Simulation summary

When *CH2CH(CH2)NH → *CH2CH(CH2)N + *H on NiAl(100) (Al-terminated) is calculated with RPBE//rev-vdW-DF2 (remark: not checked against measurements), the reaction energy (each species adsorbed separately) is 0.36 eV.
When CCHCHCCCHCHC* dissociation into CHCHCCCHCHC* and C* on Ir(100) is calculated with optB88-vdW//rev-vdW-DF2 (remark: not checked against measurements), the reaction energy (each species adsorbed separately) is -0.36 eV.
When AlH3(N(CH3)3)(ads) → AlH3(ads) + N(CH3)3(ads) on RuAl(110) (Al/Ru-terminated) is calculated with rev-vdW-DF2 (remark: this method puts whole depositions too far uphill), the reaction energy (each species adsorbed separately) is 0.11 eV.
When the reaction Al(CH3)(Cp)* → Al(Cp)* + CH3* on Al-terminated Ni2Al3(10-11) is calculated with r2SCAN+rVV10//rev-vdW-DF2 (remark: this method puts whole depositions too far uphill), the reaction energy (each species adsorbed separately) is -0.33 eV.
When the dissociation of SiIN(C(CH3)(NCH3))(CH3)* into SiN(C(CH3)(NCH3))(CH3)* and I* on Co/Si-terminated CoSi2(110) is calculated with rev-vdW-DF2 (remark: not checked against measurements), the reaction energy (each species adsorbed separately) is -0.69 eV.
When hydrogen loss from adsorbed HCHO (HCHO* → HCO* + H*) on the Rh(111) slab carrying 1.9 preadsorbed C5H4Me groups per nm² (1.57 nm² surface supercell) is calculated with RPBE//rev-vdW-DF2 (remark: not checked against measurements), the reaction energy (each species adsorbed separately) is -0.35 eV.
When acetylacetonate release PtO(acac)* → PtO* + acac* on platinum (111) (acac: acetylacetonate) is calculated with RPBE//rev-vdW-DF2 (remark: this method puts whole depositions too far uphill), the reaction energy (each species adsorbed separately) is 0.27 eV.
When the reaction Ru(acac)2(CO)2* → Ru(acac)(CO)2* + acac* on Ru(10-11) (acac: acetylacetonate) is calculated with RPBE//rev-vdW-DF2 (remark: this method puts whole depositions too far uphill), the reaction energy (each species adsorbed separately) is -1.61 eV.